First-principles data

At the r²SCAN level, Sr3BeN2O in P4/mmm shows a me* of 0.32 mₑ.
At the HSE06 level, Na2CdSiSeTe3 in Cm shows a calculated min. direct gap of 1.480 eV.
At the r²SCAN level, orthorhombic N3TaZn2 in Cmc2_1 shows a volume of 12.6 Å³ per atom.
At the HSE06 level, Sr2CAs2ClBr in Cm (remark: without LO-TO splitting) shows a highest optical phonon frequency at Γ of 1116 1/cm.
At the PET-OMat-S (machine-learned potential) level, monoclinic CdSnTe4Zn2 in C2/m (+3% biaxial strain in the (010) plane, other dimensions held) shows a softest optical mode frequency at q = 0 (negative if unstable) of -51.39 1/cm.
According to r²SCAN, orthorhombic Al3GaMo4Zr4 in Amm2 (-1.2% biaxial strain in the (001) plane) has an electronic DOS in a window of about ±0.4 eV centered on the Fermi energy of 0.502 states/eV per atom and an average in-plane normal stress (+ tensile, − compressive) of -3.611 GPa.
According to HISS, rhombohedral NaRhS2 in R-3m has a volume of 17.5 Å³ per atom.
At the PBEsol level, hexagonal Cu2NiSn2 in P-6m2 (remark: without LO-TO splitting) shows a highest optical phonon frequency at Γ of 249 1/cm.